Computed values

formula; case; theory; remark; energy change of the surface reaction, each species adsorbed on its own [eV]
the reaction CH3OH* → CH3* + OH* on Ir(111) precovered with 3.9 CO per nm²; 1.03 nm² cell; rev-vdW-DF2; not checked against measurements; 0.11
the reaction CH3CH2OH* → CH2CH2OH* + H* on Rh(111) precovered with 1.9 acac per nm²; 1.57 nm² cell, acac: acetylacetonate; rev-vdW-DF2; not checked against measurements; -0.01